Simulation summary

amorphous HfO2 with 6.7×10¹⁴ OH/cm², (benzene)(1,3-cyclohexadiene)ruthenium adsorbed, 1.19 nm² cell / transition-state theory on HSE06-D3(BJ)//r2SCAN+rVV10 (remark: not checked against measurements; one patch of a glass that a learned potential made) / Arrhenius activation energy of molecular desorption at 250 °C 1.41 eV / log10 of the molecular desorption rate constant in s⁻¹ at 150 °C 0.9 / log10 of the molecular desorption rate constant in s⁻¹ at 250 °C 4.1 / log10 of the molecular desorption rate constant in s⁻¹ at 350 °C 6.3 / log10 of the molecular desorption rate constant in s⁻¹ at 450 °C 7.8
amorphous SiO2 with 4.1 OH per nm², carrying the product of O-H* + RuCp2 → O-Ru(C5H5)* + CpH, H2 adsorbed, 1.45 nm² cell / transition-state theory on HSE06-D3(BJ)//r2SCAN+rVV10 (remark: not checked against measurements; one patch of a glass that a learned potential made; the precursor's own reaction is doubtful; the slab has a lower form) / Arrhenius activation energy of molecular desorption at 250 °C 0.28 eV / log10 of the molecular desorption rate constant in s⁻¹ at 150 °C 11.9 / log10 of the molecular desorption rate constant in s⁻¹ at 250 °C 12.5 / log10 of the molecular desorption rate constant in s⁻¹ at 350 °C 13.0
amorphous Al2O3 with 7.2×10¹⁴ OH/cm², (tert-butyl)(dimethylamino)dimethylsilane adsorbed, 1.11 nm² cell / transition-state theory on ωB97M-V//r2SCAN+rVV10 (remark: not checked against measurements; one patch of a glass that a learned potential made; the slab has a lower form) / Arrhenius activation energy of molecular desorption at 250 °C 1.00 eV / log10 of the molecular desorption rate constant in s⁻¹ at 150 °C 7.2 / log10 of the molecular desorption rate constant in s⁻¹ at 250 °C 9.5 / log10 of the molecular desorption rate constant in s⁻¹ at 350 °C 11.0 / log10 of the molecular desorption rate constant in s⁻¹ at 450 °C 12.1
hydroxylated monoclinic ZrO2(-111), with 4.5 bridging OH per nm², Mo(C6H6)2 adsorbed, 1.33 nm² cell / transition-state theory on rev-vdW-DF2//r2SCAN+rVV10 (remark: not checked against measurements; a structure isn't fully relaxed) / Arrhenius activation energy of molecular desorption at 250 °C 0.62 eV / log10 of the molecular desorption rate constant in s⁻¹ at 150 °C 9.0 / log10 of the molecular desorption rate constant in s⁻¹ at 250 °C 10.4 / log10 of the molecular desorption rate constant in s⁻¹ at 350 °C 11.4 / log10 of the molecular desorption rate constant in s⁻¹ at 450 °C 12.0
clean Mo(110), bis(ethylcyclopentadienyl)ruthenium adsorbed on a full inhibitor layer of ethanol (bound by EtOH → C2H5O* + ½ H2; 5.9 per nm²), 1.54 nm² cell / transition-state theory on r2SCAN+rVV10 (remark: not checked against measurements; with estimated vibrations) / Arrhenius activation energy of molecular desorption at 250 °C 0.58 eV / lg(A/s⁻¹) for desorption of the undissociated molecule, T = 250 °C 18.2 / log10 of the molecular desorption rate constant in s⁻¹ at 150 °C 11.4 / log10 of the molecular desorption rate constant in s⁻¹ at 250 °C 12.7
bare TiN(100) surface, bis(cyclopentadienyl)ruthenium adsorbed on a full inhibitor layer of acetylacetone (enol) (bound by Hacac → C5H7O2* + ½ H2; 3.4 per nm²), less one molecule per cell,, 1.78 nm² cell / transition-state theory on rev-vdW-DF2//r2SCAN+rVV10 (remark: not checked against measurements; with estimated vibrations) / Arrhenius activation energy of molecular desorption at 250 °C 0.36 eV / log10 of the molecular desorption rate constant in s⁻¹ at 150 °C 11.9 / log10 of the molecular desorption rate constant in s⁻¹ at 250 °C 12.8
amorphous WO3 slab with a surface OH density of 4.1 per nm², modeling the native oxide on tungsten, (cyclopentadienyl)tris(dimethylamido)hafnium adsorbed, 1.46 nm² cell / transition-state theory on HSE06-D3(BJ)//r2SCAN+rVV10 (remark: not checked against measurements; one patch of a glass that a learned potential made) / Arrhenius activation energy of molecular desorption at 250 °C 1.40 eV / log10 of the molecular desorption rate constant in s⁻¹ at 150 °C 4.9 / log10 of the molecular desorption rate constant in s⁻¹ at 250 °C 8.1 / log10 of the molecular desorption rate constant in s⁻¹ at 350 °C 10.2 / log10 of the molecular desorption rate constant in s⁻¹ at 450 °C 11.8
a-Si3N4 with 4.3 NH2/nm² and 4.3 NH/nm², (dimethylamino)trimethylsilane adsorbed, 1.16 nm² cell / transition-state theory on rev-vdW-DF2//r2SCAN+rVV10 (remark: not checked against measurements; one patch of a glass that a learned potential made; the slab has a lower form) / Arrhenius activation energy of molecular desorption at 250 °C 0.52 eV / log10 of the molecular desorption rate constant in s⁻¹ at 150 °C 11.5 / log10 of the molecular desorption rate constant in s⁻¹ at 250 °C 12.8
clean W(110), tetrakis(dimethylamido)hafnium adsorbed on a full inhibitor layer of diethyl sulfide (bound by Et2S → C2H5S* + C2H5*; 2.7 per nm²), 1.48 nm² cell / transition-state theory on r2SCAN+rVV10 (remark: not checked against measurements; with estimated vibrations) / Arrhenius activation energy of molecular desorption at 250 °C 0.65 eV / lg(A/s⁻¹) for desorption of the undissociated molecule, T = 250 °C 19.1 / log10 of the molecular desorption rate constant in s⁻¹ at 150 °C 11.3 / log10 of the molecular desorption rate constant in s⁻¹ at 250 °C 12.8
clean TiSi2(001) with the C54 structure, MoO2Cl2 adsorbed on a full inhibitor layer of trimethoxy(propyl)silane (bound by Si(nPr)(OMe)3 → SiC5H13O2* + CH3O*; 1.3 per nm²), less one molecule per cell,, 1.57 nm² cell / transition-state theory on optB88-vdW//r2SCAN+rVV10 (remark: not checked against measurements; the slab has a lower form; with estimated vibrations) / Arrhenius activation energy of molecular desorption at 400 °C 4.60 eV / log10 of the molecular desorption rate constant in s⁻¹ at 250 °C -26.5 / log10 of the molecular desorption rate constant in s⁻¹ at 400 °C -16.6 / log10 of the molecular desorption rate constant in s⁻¹ at 550 °C -10.3
amorphous InGaZnO4 with 6.9×10¹⁴ OH/cm², MoO2Cl2 adsorbed on a full inhibitor layer of (dimethylamino)trimethylsilane (bound by SiMe3(NMe2) + H* → SiC3H9* + C2H7N; 3.4 per nm²), less one molecule per cell,, 1.16 nm² cell / transition-state theory on ωB97M-V//r2SCAN+rVV10 (remark: not checked against measurements; one patch of a glass that a learned potential made; the slab has a lower form; with estimated vibrations) / Arrhenius activation energy of molecular desorption at 400 °C 1.25 eV / log10 of the molecular desorption rate constant in s⁻¹ at 250 °C 4.9 / log10 of the molecular desorption rate constant in s⁻¹ at 400 °C 7.6 / log10 of the molecular desorption rate constant in s⁻¹ at 550 °C 9.3
clean Ru(0001), diethyl sulfide adsorbed, 1.01 nm² cell / transition-state theory on optB88-vdW//r2SCAN+rVV10 (remark: not checked against measurements) / Arrhenius activation energy of molecular desorption at 250 °C 1.98 eV / log10 of the molecular desorption rate constant in s⁻¹ at 150 °C -6.3 / log10 of the molecular desorption rate constant in s⁻¹ at 250 °C -1.8 / log10 of the molecular desorption rate constant in s⁻¹ at 350 °C 1.2 / log10 of the molecular desorption rate constant in s⁻¹ at 450 °C 3.4
bare WC(0001), ending in W, tetrakis(dimethylamido)hafnium adsorbed, 0.88 nm² cell / transition-state theory on optB88-vdW//r2SCAN+rVV10 (remark: not checked against measurements) / Arrhenius activation energy of molecular desorption at 250 °C 3.59 eV / log10 of the molecular desorption rate constant in s⁻¹ at 150 °C -18.6 / log10 of the molecular desorption rate constant in s⁻¹ at 250 °C -10.4 / log10 of the molecular desorption rate constant in s⁻¹ at 350 °C -4.9 / log10 of the molecular desorption rate constant in s⁻¹ at 450 °C -0.9
amorphous TiO2 with 4.1 OH per nm², tetrakis(dimethylamido)hafnium adsorbed on a full inhibitor layer of acetylacetone (enol) (bound by Hacac + OH* → C5H7O2* + H2O; 2.0 per nm²), less one molecule per cell,, 1.46 nm² cell / transition-state theory on r2SCAN+rVV10 (remark: not checked against measurements; one patch of a glass that a learned potential made; with estimated vibrations) / Arrhenius activation energy of molecular desorption at 250 °C 1.70 eV / lg(A/s⁻¹) for desorption of the undissociated molecule, T = 250 °C 23.9 / log10 of the molecular desorption rate constant in s⁻¹ at 150 °C 3.7 / log10 of the molecular desorption rate constant in s⁻¹ at 250 °C 7.6 / log10 of the molecular desorption rate constant in s⁻¹ at 350 °C 10.2